Q: What does r2SCAN give for monoclinic Si<sub>3</sub>Ge<sub>3</sub>N<sub>8</sub> in Pm?
A: The V/N is 11.3 Å³/atom.